DFT results

| crystal | symmetry | method | compression modulus [GPa] |
|---|---|---|---|
| PtTiCuAl | P4₂/mmc, tetragonal | PBEsol | 174 |
| LaPdPt4 | Cmmm | PBEsol | 191 |
| NbMo5 | P4/mmm | PET-MAD-S 1.6 (machine-learned potential) | 168 |
| Mg₃GeN | Pm-3m, cubic | PBEsol | 84 |